| compound | space group | system | theory | remark | result |
|---|---|---|---|---|---|
| calcium platinum silicide CaPt$_{3}$Si | I4mm | (100) face, 8.0 Å film | r2SCAN | - | work function 4.1 eV |
| half-Heusler YbPdBi | - | (110) face, 9.4 Å film | v2-sregTM | 4f levels left out | calculated band gap E$_{g}$ 0.0 eV |
| intermetallic Fe$_{4}$Pd$_{5}$ | I4/mmm | (110) face, 11.3 Å film | HSE12 | - | calculated band gap E$_{g}$ 0.0 eV |
| RuTlF6 | R-3m | (11-20) surface, 7.7 Å film | optPBE-vdW | doubtful: it includes the strain energy of another functional's geometry | E$_{surf}$ 0.2 J m-2 |